DFT results

## gaseous Pt(CO)2(OH2)⁺, doublet, cation of: aquadicarbonylplatinum
ωB97X-D3(BJ) results
remark: a structure keeps a stray imaginary mode
shortest center-to-ligand Pt-C distance: 1.909 Å
longest center-to-ligand Pt–C distance: 1.993 Å
r(Pt-O) (center to ligand): 2.155 Å
angle C-Pt-C: 99 degrees
minimum bond angle θ(C–Pt–O): 101 degrees
widest angle at platinum between Pt–C and Pt–O bonds: 161 degrees

## gaseous PtMe3(OH), name: hydroxotrimethylplatinum
ωB97X-D3(BJ) results
shortest center-to-ligand Pt-C distance: 1.998 Å
longest center-to-ligand Pt–C distance: 2.034 Å
Pt–O distance: 1.972 Å
smallest C–Pt–C valence angle: 78 degrees
largest carbon–platinum–carbon bond angle: 93 degrees
minimum bond angle θ(C–Pt–O): 94 degrees

## gaseous Pt(MeCp)Me⁺, doublet, cation of: methyl(methylcyclopentadienyl)platinum
ωB97X-D3(BJ) results
shortest center-to-ligand Pt-C distance: 2.009 Å
longest center-to-ligand Pt–C distance: 2.408 Å
C-Pt-MeCp angle: 140 degrees

## gaseous Pt(EtCp)2
PBE0-D3(BJ) results
min. d(Pt-C) (central atom–ligand): 2.100 Å
largest Pt-C separation between central Pt and a ligand C: 2.785 Å
IAO charge on the central Pt: 0.63 e
atoms-in-molecules (AIM) charge of the central Pt atom: 0.28 e

## gaseous PtMe(cod)⁺, singlet, cation of: (1,5-cyclooctadiene)(methyl)platinum
ωB97X-D3(BJ) results
shortest center-to-ligand Pt-C distance: 2.011 Å
longest center-to-ligand Pt–C distance: 2.331 Å
C-Pt-cod angle: 141 degrees